When a Ga DB backed by three N atoms near the interface of SiO<sub>2</sub> with the polar faces of GaN (0.7 Å into the GaN from interface 1, the Ga face, (0001), of GaN against SiO2, total charge 0, reaction: among the atoms of Ga-H + HCl, a step that breaks Ga-H and O-H and forms Ga-Cl and H-H) is calculated with HSE06 + transition-state theory with a kT/h prefactor (remark: one path at one site in one model; a more direct path may be much lower; not checked against measurements), the log10(k<sub>forward</sub> [s⁻¹]), ZPE included, at 125 °C is 8.5, the log10(k<sub>forward</sub> [s⁻¹]), ZPE included, at 400 °C is 10.5, the log10 k_−1 (k_−1 in s⁻¹, reverse step, ZPE-corrected) at 125 °C is 6.6 and the log10 k_−1 (k_−1 in s⁻¹, reverse step, ZPE-corrected) at 400 °C is 9.4.

When the reaction Cu* + TMEDA(g) → Cu(TMEDA)* (TMEDA = tetramethylethylenediamine) at a top Cu atom (originally bonded to 3 Cl) on CuCl(110) facet (A = 1.60 nm² per surface cell) is calculated with r²SCAN+rVV10 (remark: not checked against measurements; the whole slab distorted, so it may not be the real surface), the ΔE<sub>rxn</sub> for the ligand-uptake step is -1.56 eV.